Computed values

When the RhHf15C8N8(001) surface (No. 1) is calculated with r²SCAN, the surface energy is 2.03 J m⁻².